Compound & Case & Functional & Remark & Result \\
\hline
gaseous FeS2 & name: iron disulfide & G0W0@ωB97X-D3(BJ)//ωB97X-D3(BJ) & not checked against measurements; a ground state's spin is unsure; spin-contaminated & binding energy of occupied level 13, counted from the highest, with levels of like energy grouped 20.5 eV; binding energy of occupied level 14, counted from the highest, with levels of like energy grouped 21.0 eV; binding energy of occupied level 15, counted from the highest, with levels of like energy grouped 21.7 eV \\
gaseous SiCl2(OMe2) & name: dichloro(dimethyl ether)silicon & G0W0@ωB97X-D3(BJ)//ωB97X-D3(BJ) & - & binding energy of occupied level 13, counted from the highest, with levels of like energy grouped 17.8 eV; binding energy of occupied level 14, counted from the highest, with levels of like energy grouped 18.6 eV \\
gaseous Ir(Me-amd)(cod) & name: (1,5-cyclooctadiene)(N,N'-dimethylacetamidinato)iridium & G0W0@ωB97X-D3(BJ)//ωB97X-D3(BJ) & not checked against measurements & binding energy of occupied level 13, counted from the highest, with levels of like energy grouped 14.2 eV; binding energy of occupied level 14, counted from the highest, with levels of like energy grouped 14.2 eV; binding energy of occupied level 15, counted from the highest, with levels of like energy grouped 14.8 eV; binding energy of occupied level 16, counted from the highest, with levels of like energy grouped 15.2 eV; binding energy of occupied level 17, counted from the highest, with levels of like energy grouped 15.6 eV; binding energy of occupied level 18, counted from the highest, with levels of like energy grouped 16.2 eV \\
gaseous iPr-amd & name: the neutral radical of the N,N'-diisopropylacetamidinato ligand & G0W0@ωB97X-D3(BJ)//ωB97X-D3(BJ) & not checked against measurements & binding energy of occupied level 13, counted from the highest, with levels of like energy grouped 14.3 eV; binding energy of occupied level 14, counted from the highest, with levels of like energy grouped 14.8 eV; binding energy of occupied level 15, counted from the highest, with levels of like energy grouped 15.3 eV; binding energy of occupied level 16, counted from the highest, with levels of like energy grouped 15.5 eV; binding energy of occupied level 17, counted from the highest, with levels of like energy grouped 15.7 eV; binding energy of occupied level 18, counted from the highest, with levels of like energy grouped 16.8 eV \\
gaseous ReOF3 & name: trifluorooxorhenium & G0W0@ωB97X-D3(BJ)//ωB97X-D3(BJ) & not checked against measurements & binding energy of occupied level 13, counted from the highest, with levels of like energy grouped 18.0 eV; binding energy of occupied level 14, counted from the highest, with levels of like energy grouped 30.6 eV; binding energy of occupied level 15, counted from the highest, with levels of like energy grouped 36.7 eV; binding energy of occupied level 16, counted from the highest, with levels of like energy grouped 37.3 eV \\
gaseous ScCl2(OSiMe3) & name: dichloro(trimethylsiloxo)scandium & G0W0@ωB97X-D3(BJ)//ωB97X-D3(BJ) & not checked against measurements & binding energy of occupied level 13, counted from the highest, with levels of like energy grouped 23.2 eV; binding energy of occupied level 14, counted from the highest, with levels of like energy grouped 23.9 eV; binding energy of occupied level 15, counted from the highest, with levels of like energy grouped 29.3 eV \\
gaseous SiMe3(StBu) & name: (tert-butanethiolato)trimethylsilane & G0W0@ωB97X-D3(BJ)//ωB97X-D3(BJ) & - & binding energy of occupied level 13, counted from the highest, with levels of like energy grouped 16.0 eV; binding energy of occupied level 14, counted from the highest, with levels of like energy grouped 18.0 eV \\
gaseous TiCl4(thf) & name: tetrachloro(tetrahydrofuran)titanium & G0W0@ωB97X-D3(BJ)//ωB97X-D3(BJ) & not checked against measurements & binding energy of occupied level 13, counted from the highest, with levels of like energy grouped 13.6 eV; binding energy of occupied level 14, counted from the highest, with levels of like energy grouped 14.1 eV; binding energy of occupied level 15, counted from the highest, with levels of like energy grouped 15.2 eV; binding energy of occupied level 16, counted from the highest, with levels of like energy grouped 15.9 eV; binding energy of occupied level 17, counted from the highest, with levels of like energy grouped 16.0 eV; binding energy of occupied level 18, counted from the highest, with levels of like energy grouped 18.0 eV \\
gaseous SH(NEt2) & name: (diethylamido)hydridosulfur & G0W0@ωB97X-D3(BJ)//ωB97X-D3(BJ) & - & binding energy of occupied level 13, counted from the highest, with levels of like energy grouped 19.3 eV \\
gaseous NiBr(NH2) & name: amidobromonickel & G0W0@ωB97X-D3(BJ)//ωB97X-D3(BJ) & not checked against measurements & binding energy of occupied level 13, counted from the highest, with levels of like energy grouped 13.5 eV; binding energy of occupied level 14, counted from the highest, with levels of like energy grouped 14.0 eV; binding energy of occupied level 15, counted from the highest, with levels of like energy grouped 14.8 eV; binding energy of occupied level 16, counted from the highest, with levels of like energy grouped 15.8 eV; binding energy of occupied level 17, counted from the highest, with levels of like energy grouped 16.9 eV; binding energy of occupied level 18, counted from the highest, with levels of like energy grouped 17.1 eV \\
gaseous SiPhF3 & name: trifluoro(phenyl)silane & G0W0@ωB97X-D3(BJ)//ωB97X-D3(BJ) & - & binding energy of occupied level 13, counted from the highest, with levels of like energy grouped 18.0 eV; binding energy of occupied level 14, counted from the highest, with levels of like energy grouped 18.1 eV; binding energy of occupied level 15, counted from the highest, with levels of like energy grouped 19.7 eV \\
gaseous IrMeF3 & name: trifluoro(methyl)iridium & G0W0@ωB97X-D3(BJ)//ωB97X-D3(BJ) & not checked against measurements; a ground state's spin is unsure & binding energy of occupied level 13, counted from the highest, with levels of like energy grouped 15.3 eV; binding energy of occupied level 14, counted from the highest, with levels of like energy grouped 15.4 eV; binding energy of occupied level 15, counted from the highest, with levels of like energy grouped 15.8 eV; binding energy of occupied level 16, counted from the highest, with levels of like energy grouped 15.8 eV; binding energy of occupied level 17, counted from the highest, with levels of like energy grouped 16.0 eV; binding energy of occupied level 18, counted from the highest, with levels of like energy grouped 16.2 eV \\
gaseous Co(MeCp) & name: (methylcyclopentadienyl)cobalt & G0W0@ωB97X-D3(BJ)//ωB97X-D3(BJ) & not checked against measurements & binding energy of occupied level 13, counted from the highest, with levels of like energy grouped 13.2 eV; binding energy of occupied level 14, counted from the highest, with levels of like energy grouped 14.3 eV; binding energy of occupied level 15, counted from the highest, with levels of like energy grouped 14.3 eV; binding energy of occupied level 16, counted from the highest, with levels of like energy grouped 16.3 eV; binding energy of occupied level 17, counted from the highest, with levels of like energy grouped 17.1 eV; binding energy of occupied level 18, counted from the highest, with levels of like energy grouped 17.5 eV \\
gaseous BCl2(NH3) & name: amminedichloroboron & G0W0@ωB97X-D3(BJ)//ωB97X-D3(BJ) & not checked against measurements & binding energy of occupied level 13, counted from the highest, with levels of like energy grouped 31.1 eV \\
gaseous CF3CH2OCF2CHF2 & name: 1,1,2,2-tetrafluoroethyl 2,2,2-trifluoroethyl ether & G0W0@ωB97X-D3(BJ)//ωB97X-D3(BJ) & not checked against measurements & binding energy of occupied level 13, counted from the highest, with levels of like energy grouped 20.1 eV; binding energy of occupied level 14, counted from the highest, with levels of like energy grouped 20.7 eV; binding energy of occupied level 15, counted from the highest, with levels of like energy grouped 20.9 eV; binding energy of occupied level 16, counted from the highest, with levels of like energy grouped 22.6 eV; binding energy of occupied level 17, counted from the highest, with levels of like energy grouped 23.3 eV; binding energy of occupied level 18, counted from the highest, with levels of like energy grouped 25.2 eV \\
gaseous SnMe(NH2)2 & name: diamido(methyl)tin & G0W0@ωB97X-D3(BJ)//ωB97X-D3(BJ) & not checked against measurements & binding energy of occupied level 13, counted from the highest, with levels of like energy grouped 16.0 eV; binding energy of occupied level 14, counted from the highest, with levels of like energy grouped 22.1 eV; binding energy of occupied level 15, counted from the highest, with levels of like energy grouped 25.7 eV; binding energy of occupied level 16, counted from the highest, with levels of like energy grouped 26.0 eV \\